Computed values

amorphous InGaZnO4 (cooled at 270 K/ps), O atom (bonded to 2 In and 2 Ga; 2.87 Å from the defect) at an O vacancy holding one H (charge +1; as H on metal; the missing O was bonded to 1 In and 2 Zn; nearest metals Zn at 1.8 Å, In at 2.2 Å, Zn at 2.3 Å, In at 2.8 Å and Ga at 3.1 Å) | r²SCAN (remark: such values missed their lab check; a learned potential made the glass; includes a lasting rearrangement of the glass) | quadrupole coupling C_Q of ¹⁷O 3.64 MHz | field-gradient asymmetry η 0.15